Calculated properties

With PBE0-D3(BJ), we obtain for the gas-phase reaction Mo(OEt)6 → Mo(OH)(OEt)5 + C2H4 (remark: not checked against measurements) an enthalpy of activation, ΔH‡, at T = 298 K for one step of 251.1 kJ/mol and a single-step entropy of activation, ΔS‡, at 298 K and 1 bar of 8 J/(mol K).